Simulation summary

formula  theory  result
junction between Zn0.1875Mg0.8125S0.875Se0.125 and Zn0.9375Mg0.0625Se on a (001) GaAs substrate  HSE06 + SOC  electron barrier from the first layer into the second -0.401 eV; hole barrier from the first layer into the second -1.186 eV; calculated first layer's gap 3.958 eV; calculated second layer's gap 2.371 eV
cubic GeTe(100)/hexagonal CuAlO2(10-10)  r²SCAN+rVV10 with HSE06 band edges  valence offset (film less substrate) 1.83 eV; conduction offset (film less substrate) -1.40 eV
NiAl(110)/PbS(100) interface  r²SCAN+rVV10  shortest distance across 2.45 Å; interface dipole 0.83 eV
junction between In0.9375Ga0.0625As and InAs0.8125P0.1875 on a (001) GaSb substrate  HSE06 + SOC  electron barrier from the first layer into the second 0.090 eV; hole barrier from the first layer into the second 0.063 eV; calculated first layer's gap 0.241 eV; calculated second layer's gap 0.393 eV